DFT results

compound	symmetry	system	method	strain energy [meV/atom]	direction-averaged in-plane stress σ$_{ip}$ (positive for tension) [GPa]
ZnInAsSe	R3m	ε$_{biax}$ = -0.5% in the (0001) plane	PBEsol+D3	0.475	-0.613